DFT results

[GGA-PBEsol] trigonal Sn2GeSTe2 (P3m1, #156), Bi(Ge) defect, 1-in-4 replacement: theoretical maximum gap around the Fermi energy = 0.390 eV, theoretical E_gap (HOMO-LUMO) = 0.000 eV
[r²SCAN] zirconium nitride, film, in (10-10) orientation,, ca. 8 Å thick: D(E) averaged from about 0.2 eV below to about 0.2 eV above E_F = 0.373 states/eV per atom
[GGA-PBEsol] L12 Ni3Fe (Pm-3m), (111) surface, 6.0 Å film: WF = 5.15 eV
[DFT-LDA] tetragonal In3Ga2As5(100) slab (I-4m2, #119), 8.5 Å thin film: theoretical minimum direct band gap = 0.714 eV
[mBJ] orthorhombic magnesium hydride (Imma, #74): theoretical maximum gap around the Fermi energy = 6.353 eV, theoretical E_gap (HOMO-LUMO) = 6.353 eV
[LDA+U] anatase titanium dioxide(110) slab, 6.7 Å thin film (remark: doubtful: it includes the strain energy of another functional's geometry): surface formation energy = 1.83 J m⁻²; vs experiment: TiO2 (anatase, I41/amd): mean surface energy = 0.74 J/m² (anhydrous surface)
[r²SCAN] orthorhombic TaNbN2 (Pmm2, #25): D(E) averaged from about 0.4 eV below to about 0.4 eV above E_F = 0.066 states/eV per atom
[GGA-PBE] rocksalt lithium chloride(001) slab (Fm-3m, #225), 12.8 Å thin film (remark: doubtful: it includes the strain energy of another functional's geometry): surface formation energy = 0.10 J m⁻²